Calculated properties

H4Sc3Zn [P4/mmm], spin-orbit: if heavy
functional: phonons alone in r2SCAN, at 300 K
intrinsic (phonon-limited) resistivity ρ at 300 K: 21.36 μΩ-cm
electronic mean free path ℓ at T = 300 K from r²SCAN, with any spin–orbit coupling correction included: 6.5 nm

LiMgN6Ti4 [Pmmm], spin-orbit: if heavy
functional: phonons alone in r2SCAN, at 300 K
intrinsic (phonon-limited) resistivity ρ at 300 K: 47.91 μΩ-cm
electronic mean free path ℓ at T = 300 K from r²SCAN, with any spin–orbit coupling correction included: 5.6 nm

AlB4Ti [P6/mmm], spin-orbit: if heavy
functional: phonons alone in r2SCAN, at 300 K
intrinsic (phonon-limited) resistivity ρ at 300 K: 11.38 μΩ-cm
electronic mean free path ℓ at T = 300 K from r²SCAN, with any spin–orbit coupling correction included: 11.0 nm

Fe4Ni5Zn [P4/m]
functional: phonons alone in PBEsol, with the spins held in order, at 300 K
intrinsic (phonon-limited) resistivity ρ at 300 K: 3.81 μΩ-cm
electron mean free path due to electron-phonon scattering at 300 K: 41.4 nm